Simulation summary

1. InP, O atom occupying a P lattice site, zero net charge, N↑ − N↓ = 1: DFT-PBEsol minimum principal value of the onsite force-constant tensor Φii of the oxygen atom 4.9 eV/Å², middle eigenvalue of the on-site force-constant matrix of O 4.9 eV/Å², largest eigenvalue of the on-site force-constant matrix of O 5.2 eV/Å²